First-principles data

| Compound | Case | Method | Remark | Result |
|---|---|---|---|---|
| layer of atomic F on the stepped Mo(321) surface | θ_F = 5.4 atoms/nm² | r²SCAN+rVV10 on rescaled rev-vdW-DF2 geometries | the same calculation in rev-vdW-DF2 missed its lab check on pure metals | mean adsorption energy per F atom (F taken from gaseous HF minus ½ H2, negative if exothermic) -2.16 eV |
| monoclinic (P21/c) ZrO2 where La and Ga occupy 3.12% and 3.12% of the cation sites and compensating vacancies occupy 1.56% of the O sites | zero external stress, random alloy modelled by one Zr30LaGaO63 SQS | r²SCAN+rVV10 | - | effective coordination number (ECN) of La 5.9; average first-shell bond length of La 2.368 Å; effective coordination number (ECN) of Zr 6.6; average first-shell bond length of Zr 2.138 Å; effective coordination number (ECN) of Ga 5.7; average first-shell bond length of Ga 2.026 Å |
| a-InGaZnO (In:Ga:Zn = 1:3:2) | O atom (of a hydroxyl; neighbours Ga at 1.90 Å (which has 4 O), Ga at 1.96 Å (4 O); H at 0.991 Å; 0.99 Å from the defect) at interstitial H (charge -1; as a hydroxyl; nearest metals Ga at 2.4 Å, Ga at 2.5 Å, Ga at 2.5 Å, Ga at 2.7 Å and In at 3.3 Å) | r²SCAN | not checked against measurements; a learned potential made the glass; it may ionize in a larger cell; metals trap two of the electrons, and in HSE06 such forms are almost never as stable as charge +1; without the cell's charged background, about 0.2 eV higher per unit of positive charge; with the core hole its sign may differ | initial-state O 1s binding energy relative to the average for oxygen in the defect-free film 0.76 eV; O 1s binding energy shift without final-state effects, relative to the same atom in the absence of the defect 1.32 eV |
| wet chemical oxidation of the Si-Ge bond in SiGe (cluster model Si(GeH3)2(OH)-GeH3) by aqueous H2O2 | 3 additional explicit water molecules, 1 M etchant, stepwise oxidation | PBE0-D3(BJ)/SMD//B3LYP-D4 | this method missed its lab check | ΔG(separated reactants → reactant complex) at 25 °C 14.4 kJ mol⁻¹; Gibbs free energy of the first intermediate (adduct) relative to the separated reactants at 25 °C 75.8 kJ mol⁻¹; G(TS2) − G(separated reactants) for H transfer at 25 °C 79.9 kJ mol⁻¹; ΔG(separated reactants → adduct Int2) at 25 °C 71.7 kJ mol⁻¹; Gibbs energy of the third transition state relative to the separated reactants (Ge-O forms, Si-Ge breaks, O-O breaks and 3 H transfers, 25 °C) 80.4 kJ/mol; G_rel of the product complex (25 °C, reference: infinitely separated reactants) -410.7 kJ mol⁻¹ |